{"formula": "cesium sodium chromium iodide (Cs2NaCrI6)", "sg": "P-3m1, No. 164", "xc": "HSE06", "sizes of the largest moments within atomic spheres (Cr) [μB]": 3.23}
{"formula": "francium manganese fluoride (Fr2MnF5)", "sg": "P4/mmm, No. 123", "xc": "r2SCAN+U shifted to the HSE06 gap", "refractive index at long wavelengths": 1.51, "electronic permittivity": 2.27, "refractive index at 589 nm": 1.52, "birefringence at long wavelengths": 0.033, "birefringence at 589 nm": 0.035, "Abbe number": 66}